Calculated properties

gas-phase dipolar dissociation e⁻ + Mo(O2CH) → Mo⁺ + O2CH⁻ + e⁻ / PBE0-D3(BJ)//ωB97X-D3(BJ) (remark: not checked against measurements) / thermochemical threshold energy at 0 K: 7.37 eV
gas-phase dissociative ionization e⁻ + Rh(acac)(chd) → Rh(acac) + chd⁺ + 2 e⁻, acac: acetylacetonato, chd: 1,3-cyclohexadiene / PBE0-D3(BJ)//ωB97X-D3(BJ) (remark: not checked against measurements; a ground state's spin is unsure) / thermochemical threshold energy at 0 K: 11.00 eV
dissociative ionization of gas-phase TiCl2Br2 by electron impact to give TiClBr2⁺ + Cl + 2e⁻ / PBE0-D3(BJ)//ωB97X-D3(BJ) (remark: not checked against measurements) / thermochemical threshold energy at 0 K: 12.57 eV
gas-phase DI process e⁻ + H2SO4 → 2e⁻ + SO2(OH)⁺ + OH, parent molecule: sulfuric acid / CCSD(T)//ωB97X-D3(BJ) (remark: not checked against measurements) / thermochemical threshold energy at 0 K: 13.40 eV
gas-phase ion-pair formation e⁻ + HfCpCl2 → HfCpCl⁺ + Cl⁻ + e⁻ / r²SCAN-D4//ωB97X-D3(BJ) (remark: not checked against measurements) / thermochemical threshold energy at 0 K: 8.24 eV
the gas-phase dissociative electron attachment e⁻ + InMe2(NSi2H6) → InMe2 + NSi2H6⁻ / PBE0-D3(BJ)//ωB97X-D3(BJ) (remark: not checked against measurements) / thermochemical threshold energy at 0 K: 0.70 eV
the gas-phase dissociative electron attachment e⁻ + TiHF3 → TiF3⁻ + H / CCSD(T)//ωB97X-D3(BJ) (remark: not checked against measurements; spin-contaminated) / thermochemical threshold energy at 0 K: 1.43 eV
gas-phase dissociative ionization e⁻ + BuPO3H2 → CH3CH2CH2CH2P(O)OH + OH⁺ + 2 e⁻, parent molecule: butylphosphonic acid / PBE0-D3(BJ)//ωB97X-D3(BJ) (remark: not checked against measurements) / thermochemical threshold energy at 0 K: 17.87 eV
dissociative ionization of gas-phase SiF2ClBr by electron impact to give SiF2Cl⁺ + Br + 2e⁻ / CCSD(T)//ωB97X-D3(BJ) (remark: not checked against measurements) / thermochemical threshold energy at 0 K: 12.67 eV
dissociative attachment of a free electron to an isolated HfI molecule producing Hf and I⁻ / PBE0-D3(BJ)//ωB97X-D3(BJ) (remark: not checked against measurements; an atom's spin-orbit lowering may be too small) / thermochemical threshold energy at 0 K: 0.49 eV
gas-phase dissociative electron attachment e⁻ + La(iPrCp) → La + iPrCp⁻ / B2GP-PLYP-D3(BJ)//ωB97X-D3(BJ) (remark: not checked against measurements; a ground state's spin is unsure; spin-contaminated; an atom's spin-orbit lowering may be too small) / thermochemical threshold energy at 0 K: 2.48 eV
gas-phase ion-pair formation e⁻ + MoCl(PMe3) → Mo(PMe3)⁺ + Cl⁻ + e⁻ / ωB97M-V//ωB97X-D3(BJ) (remark: not checked against measurements) / thermochemical threshold energy at 0 K: 6.33 eV
gas-phase DEA channel Ru(CO)(PF3) + e⁻ → Ru(CO) + PF3⁻ / CCSD(T)//ωB97X-D3(BJ) (remark: not checked against measurements; some of this molecule's thresholds have a large triples correction; a ground state's spin is unsure) / thermochemical threshold energy at 0 K: 2.34 eV
AlH2⁻ formation through loss of neutral SiH3 in DEA to gaseous AlH2(SiH3) / B2GP-PLYP-D3(BJ)//ωB97X-D3(BJ) (remark: not checked against measurements) / thermochemical threshold energy at 0 K: 1.99 eV
gas-phase dissociative electron attachment e⁻ + MoOCl(NEtMe) → MoOCl⁻ + NEtMe / r²SCAN-D4//ωB97X-D3(BJ) (remark: not checked against measurements; a ground state's spin is unsure) / thermochemical threshold energy at 0 K: 2.01 eV
gas-phase dissociative ionization e⁻ + Ge(iPr)Cl3 → Ge(iPr)Cl2⁺ + Cl + 2 e⁻ / B2GP-PLYP-D3(BJ)//ωB97X-D3(BJ) (remark: not checked against measurements) / thermochemical threshold energy at 0 K: 11.41 eV
the gas-phase dissociative ionization e⁻ + AsMe2(SMe) → AsMe2 + SMe⁺ + 2 e⁻ / ωB97M-V//ωB97X-D3(BJ) (remark: not checked against measurements) / thermochemical threshold energy at 0 K: 11.78 eV
the gas-phase dissociative electron attachment e⁻ + Sn(CH2SiMe3)Cl3 → Sn(CH2SiMe3)Cl2⁻ + Cl / PBE0-D3(BJ)//ωB97X-D3(BJ) (remark: not checked against measurements) / thermochemical threshold energy at 0 K: 0.64 eV
the gas-phase dissociative ionization e⁻ + GeMe(NMe2) → GeMe + NMe2⁺ + 2 e⁻ / r²SCAN-D4//ωB97X-D3(BJ) (remark: not checked against measurements; a ground state's spin is unsure; the ion is taken intact, though it has a lower isomer) / thermochemical threshold energy at 0 K: 11.74 eV
the gas-phase dissociative ionization e⁻ + IrCp(CO)2 → IrCp(CO) + CO⁺ + 2 e⁻ / ωB97M-V//ωB97X-D3(BJ) (remark: not checked against measurements; a ground state's spin is unsure) / thermochemical threshold energy at 0 K: 17.03 eV
ionizing collision of an electron with a free RuClBr molecule producing RuCl + Br⁺ + 2e / B2GP-PLYP-D3(BJ)//ωB97X-D3(BJ) (remark: not checked against measurements; includes a large, rough spin-orbit shift) / thermochemical threshold energy at 0 K: 15.06 eV
gas-phase dissociative ionization e⁻ + AlCl3(NHMe2) → AlCl3⁺ + HNMe2 + 2 e⁻ / r²SCAN-D4//ωB97X-D3(BJ) (remark: not checked against measurements) / thermochemical threshold energy at 0 K: 12.98 eV
gas-phase dissociative ionization e⁻ + Al(iBu) → Al + iBu⁺ (rearranged) + 2 e⁻ / CCSD(T)//ωB97X-D3(BJ) (remark: not checked against measurements) / thermochemical threshold energy at 0 K: 9.40 eV
gas-phase dissociative electron attachment e⁻ + GaMe2(OSiH3) → GaMe(OSiH3)⁻ + CH3 / B2GP-PLYP-D3(BJ)//ωB97X-D3(BJ) (remark: not checked against measurements) / thermochemical threshold energy at 0 K: 1.48 eV